{"formula": "Ca5Si2N6", "sg": "C2/m", "case": "(11-1) surface", "xc": "DFT (r2SCAN)", "surface energy per unit area [J/m^2]": 0.92}
{"formula": "Ba16GdSc15O40", "sg": "Pm", "case": "(010) surface", "xc": "DFT (r2SCAN)", "surface energy per unit area [J/m^2]": 0.92}
{"formula": "B8 BaO", "case": "(20-23) surface plane", "xc": "r2SCAN+rVV10", "surface energy per unit area [J/m^2]": 0.82}
{"formula": "triclinic Ag4AuRu3(SO4)8", "sg": "P-1", "case": "(011) surface plane", "xc": "DFT (r2SCAN)", "remark": "perhaps lowered by a distortion", "surface energy per unit area [J/m^2]": 0.37}